r²SCAN + SOC run on Sr2InSbO6 (space group P21/c), electrons finished: Seebeck coefficient at 600 K (doping 1e+18 per cm³) = -458 μV/K, Seebeck coefficient at 600 K (doping 1e+19 per cm³) = -264 μV/K, Seebeck coefficient at 600 K (doping 1e+20 per cm³) = -100 μV/K
HSE06 + SOC run on HgPdP2O7 (space group C2/c), free carriers (electrons) finished: Seebeck coefficient at 600 K (doping 1e+18 per cm³) = -699 μV/K, Seebeck coefficient at 600 K (doping 1e+19 per cm³) = -501 μV/K, Seebeck coefficient at 600 K (doping 1e+20 per cm³) = -305 μV/K, Seebeck coefficient at 600 K (doping 1e+21 per cm³) = -122 μV/K
r²SCAN + SOC run on Ca3ZnON2 (space group P4/mmm), free carriers (electrons) (remark: The undoped crystal's own electrons and holes change the coefficient by 10 μV/K or more up to 10¹⁹ per cm³ at 900 K, and the second set's often at heavier doping and lower temperature too. Those values hang on the gap, and on giving electrons and holes the same relaxation time. r2SCAN usually makes a gap too narrow. HSE06 gives these bands a gap of 1.47 eV) finished: Seebeck coefficient at 600 K (doping 1e+18 per cm³) = -670 μV/K, Seebeck coefficient at 600 K (doping 1e+19 per cm³) = -480 μV/K, Seebeck coefficient at 600 K (doping 1e+20 per cm³) = -284 μV/K, Seebeck coefficient at 600 K (doping 1e+21 per cm³) = -104 μV/K
HSE06 + SOC run on Pd2As (space group Cmc21), free holes finished: Seebeck coefficient at 600 K (doping 1e+18 per cm³) = -4 μV/K, Seebeck coefficient at 600 K (doping 1e+19 per cm³) = -4 μV/K, Seebeck coefficient at 600 K (doping 1e+20 per cm³) = -4 μV/K, Seebeck coefficient at 600 K (doping 1e+21 per cm³) = 1 μV/K
HSE06 + SOC run on Sr2PdF6 (space group Cmce), free carriers (electrons) (remark: The electrons are so heavy that they may hop rather than move in bands, which the calculation assumes) finished: Seebeck coefficient at 600 K (doping 1e+18 per cm³) = -828 μV/K, Seebeck coefficient at 600 K (doping 1e+19 per cm³) = -629 μV/K, Seebeck coefficient at 600 K (doping 1e+20 per cm³) = -430 μV/K, Seebeck coefficient at 600 K (doping 1e+21 per cm³) = -227 μV/K
HSE06 + SOC run on C8H4N4O2Pb (space group C2221), free holes (remark: The holes are so heavy that they may hop rather than move in bands, which the calculation assumes) finished: Seebeck coefficient at 600 K (doping 1e+18 per cm³) = 773 μV/K, Seebeck coefficient at 600 K (doping 1e+19 per cm³) = 574 μV/K, Seebeck coefficient at 600 K (doping 1e+20 per cm³) = 376 μV/K, Seebeck coefficient at 600 K (doping 1e+21 per cm³) = 178 μV/K
r²SCAN + SOC run on YInO3 (space group Pnma), free holes finished: Seebeck coefficient at 600 K (doping 1e+18 per cm³) = 675 μV/K, Seebeck coefficient at 600 K (doping 1e+19 per cm³) = 478 μV/K, Seebeck coefficient at 600 K (doping 1e+20 per cm³) = 288 μV/K, Seebeck coefficient at 600 K (doping 1e+21 per cm³) = 144 μV/K
r²SCAN + SOC run on Ag2HgGeTe2S2 (space group Fmm2), free carriers (electrons) (remark: The undoped crystal's own electrons and holes change the coefficient by 10 μV/K or more up to 10¹⁸ per cm³ at 300 K, up to 10¹⁹ at 600 K and up to 10²⁰ at 900 K, and the second set's often at heavier doping and lower temperature too. Those values hang on the overlap, and on giving electrons and holes the same relaxation time. r2SCAN can close a real gap. HSE06 gives these bands a gap of 0.43 eV) finished: Seebeck coefficient at 600 K (doping 1e+18 per cm³) = -46 μV/K, Seebeck coefficient at 600 K (doping 1e+19 per cm³) = -88 μV/K, Seebeck coefficient at 600 K (doping 1e+20 per cm³) = -97 μV/K